{"formula": "alpha-quartz O2Si", "sg": "P3221", "case": "vacancy–tin defect pair (VO–SnSi), net magnetization 0 μB (q = +2), 1 μB (q = +1)", "xc": "DD-r2SCAN", "remark": "it has rearranged away from the named sites; one charge is never the lowest (negative U); an unsure charge correction; one vibration describes it poorly; such values missed their lab check", "Huang Rhys factor (charge +2, from the geometry of charge +1)": 94, "effective phonon energy (charge +2, along the +2/+1 configuration coordinate) [meV]": 21, "Huang Rhys factor (charge +1, from the geometry of charge +2)": 130, "effective phonon energy (charge +1, along the +2/+1 configuration coordinate) [meV]": 23, "emission width at 0 K (hole capture at charge +1) [eV]": 0.55}